Calculated properties

- the gas-phase dissociation AlHF → AlH + F: CCSD(T)//ωB97X-D3(BJ) (remark: not checked against measurements) D_0 5.27 eV
- [Pb(C2H4O7P2)(H2O)]²⁻(aq), distorted pyramidal, with the ion at the apex, singlet, ligand bound by 3 phosphoryl O, protonated at alcohol O; ligand, in any protonation state: 1-hydroxyethane-1,1-diphosphonate: B3LYP-D4/C-PCM with no outer waters O–H bond length for the most positively charged H 0.970 Å, vibrational zero-point energy 285.4 kJ mol⁻¹, number of atoms directly bonded to the lead atom 4
- CF adsorbed at the bare (110) facet of RuAl, coverage 1.00 per nm², intact: RPBE (remark: at best metastable, as a reacted form is lower in r2SCAN+rVV10) length of the shortest adsorbate-to-surface C-Ru bond 1.94 Å
- (0001) face of beta-Si3N4 carrying 6.0 NH2 sites and 6.0 NH sites per nm², band of the symmetric N-H stretch of hydrogen-bonded NH2 bonded to Hf and Si (one mode per cell) at the reacting site before the step N-HfCl3* + NH3 → N-HfCl2(NH2)* + HCl (earlier: HfCl4 binds at N-H and loses Cl as HCl), 1.5 nm² cell: DFT (PBEsol) (remark: not checked against measurements; rough, from few k-points) IR intensity per cell summed over both in-plane directions 170 km/mol